First-principles data

elementary step RuCl4* + AlCl2* → AlCl3* + RuCl3* on Al/Ru-terminated RuAl(110)
functional: rev-vdW-DF2
remark: this method puts whole depositions too far uphill
reaction energy (each species adsorbed separately): 0.29 eV

the reaction AlClI2* → AlI2* + Cl* on Al-terminated NiAl(100)
functional: optB88-vdW//rev-vdW-DF2
remark: this method puts whole depositions too far uphill; an adsorbate has partly split
reaction energy (each species adsorbed separately): -0.11 eV

decomposition of surface-bound CF2 to surface-bound CF and fluorine adatom on Mo(110)
functional: rev-vdW-DF2
remark: not checked against measurements
reaction energy (each species adsorbed separately): -2.37 eV

surface reaction SiHCl3* → SiHCl2* + Cl* on the (111) face of NiSi with mixed Ni–Si termination and 1.9 preadsorbed OCH(CH3)CH2N(CH3)2 per nm², 1.54 nm² cell, dmap: 1-dimethylamino-2-propoxide
functional: optB88-vdW//rev-vdW-DF2
remark: not checked against measurements; the layer has a lower arrangement that the search missed
reaction energy (each species adsorbed separately): -1.64 eV

cleavage of CH3O* into CH3* + O* on a D0₂₃ ZrAl3(110) slab terminated by Al
functional: r2SCAN+rVV10//rev-vdW-DF2
remark: not checked against measurements
reaction energy (each species adsorbed separately): -0.96 eV

Langmuir–Hinshelwood step H2* + F* → HF* + H* on the (0001) surface of Ru precovered with 11.8 F per nm², lateral cell area: 1.02 nm²
functional: r2SCAN+rVV10//rev-vdW-DF2
remark: not checked against measurements; an adsorbed state may be short-lived
reaction energy (each species adsorbed separately): -1.25 eV

amorphous TiO2, reaction Ti-O + H2S → Ti-SH + H-O of one molecule with one Ti-O bond, at one 2.17 Å bond picked as typical, with the attacked Ti bonded to 6 O, and the leaving O to 3 Ti at angles of 102° and 112° to the bond
functional: rev-vdW-DF2 on r2SCAN+rVV10 geometries
remark: the same calculation in r2SCAN+rVV10 missed its lab check on reaction energies; a learned potential made the glass; other bonds change too; the search is unsure in glasses with a metal; the attacked bond doesn't fully break; includes a lasting rearrangement of the glass
reaction energy (from the free gas and the empty glass, negative if favourable): 2.25 eV

amorphous Si3N4 with 4.3 NH2 and 4.3 NH per nm², etch step (*N)3SiF + HF(g) → (*N)2SiF2 + *NH (HF breaking the Si-N back bond, with a neighbouring group of the surface as the proton's relay), at the Si that starts bonded to F at 1.60, N at 1.73, N at 1.76 and N at 1.78 Å, whose 1.78 Å bond breaks, 1.16 nm² cell
functional: HSE06-D3(BJ)//r2SCAN+rVV10
remark: not checked against measurements; its edge-sharing tetrahedra may be unusually reactive; one patch of a glass that a learned potential made; one site of one small amorphous model; the surface is metastable, as it has a lower form
reaction energy (from the separated reactants to the product): -1.93 eV